Simulation summary

| Crystal | Space group | Method | Remark | Energy of mixing from FeCoPt6 and FeCoNi6 in the Fm-3m structure [meV/atom] |
|---|---|---|---|---|
| FeCoNi5Pt | Immm | rVV10 | doubtful: it includes the strain energy of another functional's geometry | -3.365 |
| FeCoNi3Pt3 | C2/m | r2SCAN+rVV10 | doubtful: the cell and its end members may not have kept one structure | -36.98 |
| FeCoNi2Pt4 | I4/mmm | rVV10 | doubtful: it includes the strain energy of another functional's geometry | -41.84 |